Calculations on Pb₃B₂O₆ (P-1) with r2SCAN yield a calculated Kane parameter Ep for the transition across the lowest direct bandgap of 0.05 eV.
Calculations on tetragonal Mn₂B(211) (I4/mcm) with r2SCAN yield a work function of 4.65 eV.
With r2SCAN, we obtain for ZnCo₃N (Pm-3m) a mass per unit volume of 8.27 g/cc, a signed distance to the hull of all other phases (positive above) of -24 meV atom⁻¹, a cohesive energy of 4.14 eV/atom and a density of states at the Fermi energy of 0.50 per eV per atom.
Calculations on Nb₄Ti₃BaO₁₇ (Cmcm) with r2SCANh yield a calculated VBM–CBM gap of 3.60 eV.